Computed values

OFR2 predicts that Zr6Mn2FeRh3 in Cmmm, no. 65 (remark: doubtful: it includes the strain energy of another functional's geometry) has a ΔE_mix vs. P4/mmm Zr2MnRh and P4/mmm Zr2FeRh of 11.10 meV/atom.